Calculated properties

When (111) cleavage through a layer of substitutional Zn on Rh sites in cubic Rh (space group Fm-3m, #225) (Zn coverage 4.0 atoms nm⁻² or 1 per 4 primitive 1×1 cells, no net cell charge, cleavage through a 2.19 Å interlayer gap) is calculated with RPBE on rescaled r²SCAN geometries (remark: not checked against measurements; may be of another magnetic state), the change in the rigid work of separation per Zn atom (from the pure crystal's) is -0.35 eV, the peak traction (in rigid separation, estimated at r2SCAN's peak opening) is 27.6 GPa and the relative change in the peak traction (from the pure crystal's, estimated at r2SCAN's peak opening) is -7.4 %.